In the lab, unstrained MgTe (β, wurtzite, P63mc) shows a band gap of 3.49 eV (direct). At the WC level, wurtzite MgTe [P63mc] (sheared by +1.8% between the [1-100] and [11-20] axes) shows a theoretical minimum direct band gap of 2.330 eV.

According to GFN1-xTB (tight binding), intermetallic ZnCu7 [Fm-3m] has a V/N of 14.4 Å3/atom.